Calculated properties

Calculations on CaNiN [P42/mmc] with DFT (LDA) yield a DOS near E_F (about ±0.4 eV) of 0.482 states/eV per atom.

Calculations on Sc substituting for Ti (3-fold site) in Hf2Ti3Al2C3 [R-3m] (1 in 12) with DFT (r2SCAN) yield a DOS near E_F (about ±0.4 eV) of 0.318 states/eV per atom.

With DFT (PBEsol), we obtain for InIr4TlU4 [P4/m] a DOS near E_F (about ±0.4 eV) of 2.201 states/eV per atom, a DOS spin polarization near E_F of 29.44 %, a maximum atom-resolved spin moment of 0.584 Bohr magnetons and a mixing energy relative to U2Ir2In and U2Ir2Tl in the P4/mbm structure of -0.296 meV/atom.

With AM05, we obtain for W substituting for In in InTe [Fm-3m] (1 in 16) a DOS near E_F (about ±0.4 eV) of 0.425 states/eV per atom.

Calculations on a neutral Ge vacancy in BaAuAgGe2 [I-4m2] (25-atom cell) with r2SCAN+SOC yield a DOS near E_F (about ±0.4 eV) of 0.362 states/eV per atom.

Calculations on Pt replacing Ir in Ir4Mg3Zr [P4/mmm] (1/16 substitution) with DFT (PBEsol) yield a DOS near E_F (about ±0.4 eV) of 0.366 states/eV per atom.

With DFT (PBEsol), we obtain for RuTa6V [I4/mmm] a DOS near E_F (about ±0.4 eV) of 0.956 states/eV per atom.

With DFT (r2SCAN), we obtain for CrV2WN4 [P-6m2] a DOS near E_F (about ±0.4 eV) of 0.515 states/eV per atom.